DFT results

B1WC gives BaN$_{3}$Cl in P2$_{1}$/m, no. 11 a calculated widest gap in the density of states around E$_{F}$ of 5.411 eV and a calculated energy separation between the highest filled and lowest empty states of 5.411 eV.